Simulation summary

Calculations on the (21-1) surface of Tc3CoRu9 (Pm) with r²SCAN yield a surface energy of 2.7 J/m2.
Calculations on an ordered CdTe0.25S0.75(100) slab (#215) with r²SCAN yield a surface energy of 0.5 J/m2.
Calculations on a D019 Co3Pt(0001) slab (#194) with r²SCAN yield a surface energy of 2.1 J/m2.
Calculations on a Ti3SnN2(10-11) slab (#194) with r²SCAN yield a surface energy of 1.4 J/m2.
Calculations on a Mg4Ir2B3(110) slab (#12) with r²SCAN yield a surface energy of 1.2 J/m2.
With r²SCAN+rVV10, we obtain for a thallium antimony telluride(10-14) slab (#166) a surface energy of 0.3 J/m2.
With r²SCAN, we obtain for a Hf2ZrN4(201) slab (#62) (remark: perhaps lowered by a distortion) a surface energy of 1.8 J/m2.
With r²SCAN, we obtain for the (001) surface of RuIr3O8 (Immm) a surface energy of 1.6 J/m2.